Calculated properties

| Formula | Symmetry | System | Theory | Remark | Result |
|---|---|---|---|---|---|
| rutile TiO2 | P42/mnm | Tc on Ti's site, charge +1, spin 1, about C2 symmetry, nucleus: Ti with 6 O at 1.88 to 2.03 Å, 3.01 Å from the atom with the most spin, mean of 2 alike | PBEsol on HSE06 geometries | hardly checked against measurements for such a metal | A$_{iso}$(⁴⁷Ti) -5.40 MHz; A$_{dip}$(⁴⁷Ti) (A∥ = A$_{iso}$ + 2A_dip) -0.40 MHz |
| antiferrodistortive strontium titanium oxide | - | V$_{O}$-Mg$_{Ti}$, charge +1, spin 1/2, on the O site with 4 Sr and 2 Ti at a mean 2.49 Å, about C1 symmetry, nucleus: Ti with 5 O at 1.76 to 1.95 Å, 1.94 Å from the atom with the most spin | DD-PBE0 on HSE06 geometries | this charge is never the stable one; some of the distortion may be the host's own | A$_{iso}$(⁴⁷Ti) 5.09 MHz; A$_{dip}$(⁴⁷Ti) (A∥ = A$_{iso}$ + 2A_dip) -0.08 MHz; e²qQ/h of ⁴⁷Ti 44.4 MHz; net spin within the atom's Voronoi cell -0.036 electrons |